According to DFT (LDA), a 2D sheet of MoSTe (two stacked monolayers, same orientation, tellurium over hollow sites) (remark: doubtful) has an electron affinity of 5.87 eV.